DFT results

Heusler NbCo2Al [#225], Ag_Nb center, 1 in 8
functional: SevenNet-l3i5 (machine-learned potential)
substitution energy E_sub: 1.43 eV

Zr4GeC2As [#187]
functional: GGA-PBEsol
incompressibility: 162 GPa